Computed values

ωB97M-V//ωB97X-D3(BJ) gives the gas-phase ligand exchange Pt(CH3)3Cp + SiH3N(CH3)2 → Pt(N(CH3)2)(CH3)2Cp + SiH3CH3 (remark: not checked against measurements) an activation enthalpy at 298 K relative to the separated reactants on the singlet surface of 180.2 kJ mol⁻¹.

PW6B95-D3(BJ)//ωB97X-D3(BJ) predicts that the gas-phase protolysis ZrCl4 + (CH3)3CNH2 → Zr((CH3)3CNH)Cl3 + HCl (remark: the same calculation in ωB97M-V missed its lab check on activation energies; the saddle lies below the separated products) has an activation enthalpy at 298 K relative to the separated reactants on the singlet surface of 52.1 kJ mol⁻¹.

ωB97M-V//ωB97X-D3(BJ) predicts that the gas-phase ligand-exchange reaction InH2(CH3) + SiH4 → InH3 + SiH3CH3 (remark: not checked against measurements) has an activation enthalpy at 298 K relative to the separated reactants on the singlet surface of 125.4 kJ mol⁻¹.

ωB97M-V//ωB97X-D3(BJ) gives the protolytic elimination of HCl from Ta(OH)Cl4 + H2O to form Ta(OH)2Cl3 in the gas phase (remark: this method missed its lab check on activation energies) an activation enthalpy at 298 K relative to the separated reactants on the singlet surface of -1.4 kJ mol⁻¹.

r2SCAN-D4//ωB97X-D3(BJ) gives the protolytic cleavage of a ligand from RhF6 by HN(CH3)2 yielding Rh(N(CH3)2)F5 and HF in the gas phase (remark: the same calculation in ωB97M-V missed its lab check on activation energies) a 298 K activation enthalpy along the spin-quartet route from the free reactants of -56.0 kJ mol⁻¹.

PW6B95-D3(BJ)//ωB97X-D3(BJ) gives the gas-phase ligand-exchange reaction SnH(CH3)3 + SiH4 → SnH2(CH3)2 + SiH3CH3 (remark: not checked against measurements) an activation enthalpy at 298 K relative to the separated reactants on the singlet surface of 244.8 kJ mol⁻¹.

ωB97M-V//ωB97X-D3(BJ) predicts that the gas-phase protolysis Mo(CH2CHCH2)Cp(CO)2 + CH3CH(CH3)OH → Mo(CH3CH(CH3)O)Cp(CO)2 + CH3CHCH2 (remark: this method missed its lab check on activation energies) has an activation enthalpy at 298 K relative to the separated reactants on the singlet surface of 91.2 kJ mol⁻¹.

r2SCAN-D4//ωB97X-D3(BJ) gives the protolytic elimination of CH4 from Ta(CH3)2Cl2I + HI to form Ta(CH3)Cl2I2 in the gas phase (remark: the same calculation in ωB97M-V missed its lab check on activation energies) an activation enthalpy at 298 K relative to the separated reactants on the singlet surface of 26.5 kJ mol⁻¹.

r2SCAN-D4//ωB97X-D3(BJ) gives the vapor-phase exchange reaction of SiH(CH3)2(N(CH3)2) with SiH4 producing SiH2(CH3)(N(CH3)2) and SiH3CH3 (remark: not checked against measurements) an activation enthalpy at 298 K relative to the separated reactants on the singlet surface of 243.9 kJ mol⁻¹.

PBE0-D3(BJ)//ωB97X-D3(BJ) gives the protolytic elimination of H2 from GeH4 + (CH3)2NNH2 to form GeH3NHN(CH3)2 in the gas phase (remark: the same calculation in ωB97M-V missed its lab check on activation energies) an activation enthalpy at 298 K relative to the separated reactants on the singlet surface of 188.0 kJ mol⁻¹.

ωB97M-V//ωB97X-D3(BJ) gives the gas-phase protolysis Pt(CH3)2(NH2)Cp + NH3 → Pt(CH3)(NH2)2Cp + CH4 (remark: this method missed its lab check on activation energies) an activation enthalpy at 298 K relative to the separated reactants on the singlet surface of 172.7 kJ mol⁻¹.

PBE0-D3(BJ)//ωB97X-D3(BJ) gives the protolytic elimination of HF from PtF6 + H2O2 to form Pt(OOH)F5 in the gas phase (remark: the same calculation in ωB97M-V missed its lab check on activation energies; strong spin-orbit coupling is left out) a transition-state enthalpy relative to the separated reactants at 298 K for the triplet pathway of -90.4 kJ mol⁻¹.

ωB97M-V//ωB97X-D3(BJ) predicts that the gas-phase abstraction Ru(cymene)(chd) + OH → Ru(cyclo[C(CH(CH2)(CH3))CHCHC(CH3)CHCH])(chd) + H2O (chd: 1,3-cyclohexadiene, cymene: p-cymene) (remark: this method missed its lab check on activation energies) has an activation enthalpy ΔH‡ at 298 K for the doublet pathway from isolated reactants of -4.0 kJ mol⁻¹.

ωB97M-V//ωB97X-D3(BJ) predicts that the gas-phase protolysis Al(CH3)2Cl + PH3 → Al(CH3)(PH2)Cl + CH4 (remark: this method missed its lab check on activation energies) has an activation enthalpy at 298 K relative to the separated reactants on the singlet surface of 104.4 kJ mol⁻¹.

PW6B95-D3(BJ)//ωB97X-D3(BJ) predicts that the protolytic elimination of CH4 from SiF2(CH3)2 + HF to form SiF3CH3 in the gas phase (remark: the same calculation in ωB97M-V missed its lab check on activation energies) has an activation enthalpy at 298 K relative to the separated reactants on the singlet surface of 129.6 kJ mol⁻¹.

PBE0-D3(BJ)//ωB97X-D3(BJ) gives the gas-phase protolysis TaH2(CH3O)Cp2 + CH3OH → TaH(CH3O)2Cp2 + H2 (remark: the same calculation in ωB97M-V missed its lab check on activation energies; part of the path wasn't followed, so the barrier may be higher) an activation enthalpy at 298 K relative to the separated reactants on the singlet surface of 84.1 kJ mol⁻¹.

CCSD(T)//ωB97X-D3(BJ) predicts that the gas-phase ligand exchange SiH(CH3)2(N(CH3)2) + BH3 → SiH2(CH3)(N(CH3)2) + BH2CH3 (remark: not checked against measurements) has an activation enthalpy at 298 K relative to the separated reactants on the singlet surface of 42.2 kJ mol⁻¹.

PW6B95-D3(BJ)//ωB97X-D3(BJ) predicts that the protolytic elimination of CH4 from Al(CH3)ClI + HI to form AlClI2 in the gas phase (remark: the same calculation in ωB97M-V missed its lab check on activation energies) has an activation enthalpy at 298 K relative to the separated reactants on the singlet surface of 15.9 kJ mol⁻¹.

r2SCAN-D4//ωB97X-D3(BJ) predicts that the gas-phase oxidative addition RuH2(PF3)3 + CH3CH2I → RuH2(C2H5)I(PF3)3 (remark: the same calculation in ωB97M-V missed its lab check on activation energies; backside and radical paths weren't searched) has an activation enthalpy at 298 K relative to the separated reactants on the singlet surface of 52.7 kJ mol⁻¹.

PBE0-D3(BJ)//ωB97X-D3(BJ) gives the protolytic elimination of CH4 from SiH2(CH3)2 + H2 to form SiH3CH3 in the gas phase (remark: the same calculation in ωB97M-V missed its lab check on activation energies) an activation enthalpy at 298 K relative to the separated reactants on the singlet surface of 279.7 kJ mol⁻¹.

ωB97M-V//ωB97X-D3(BJ) gives the gas-phase insertion SiH(N(CH3)2)3 + GeH2 → CH3N(CH3)Si(GeH3)(N(CH3)2)N(CH3)CH3 (remark: this method missed its lab check on activation energies) an activation enthalpy at 298 K relative to the separated reactants on the singlet surface of -35.1 kJ mol⁻¹.

PBE0-D3(BJ)//ωB97X-D3(BJ) predicts that the gas-phase protolysis Zn(C2H5)2 + (CH3)3CNH2 → Zn((CH3)3CNH)(C2H5) + C2H6 (remark: the same calculation in ωB97M-V missed its lab check on activation energies) has an activation enthalpy at 298 K relative to the separated reactants on the singlet surface of 79.1 kJ mol⁻¹.

PBE0-D3(BJ)//ωB97X-D3(BJ) predicts that the vapor-phase conversion of RhCl(CO)2 into RhH(PH2)Cl(CO)2 via PH3 oxidative addition (remark: the same calculation in ωB97M-V missed its lab check on activation energies) has an activation enthalpy at 298 K relative to the separated reactants on the singlet surface of -44.0 kJ mol⁻¹.

ωB97M-V//ωB97X-D3(BJ) gives the gas-phase reaction between GeCl4 and SiHCl yielding the insertion product GeCl3SiHCl2 (remark: this method missed its lab check on activation energies) an activation enthalpy at 298 K relative to the separated reactants on the singlet surface of 4.3 kJ mol⁻¹.